Calculated properties

| Crystal | System | Theory | Bond length from Sn to the ligand's amine N [Å] | Bond length from Sn to hydroxide [Å] | Shortest bond length from Sn to water [Å] | Longest bond length from Sn to water [Å] |
|---|---|---|---|---|---|---|
| [Sn(C₂H₉N₂)(OH)(H₂O)₃]²⁺(aq) | roughly square pyramidal, singlet, ligand bound by 1 amine N, protonated at amine N; ligand, in any protonation state: ethylenediamine | B3LYP-D4/C-PCM with no outer waters | 2.408 | 2.101 | 2.548 | 2.855 |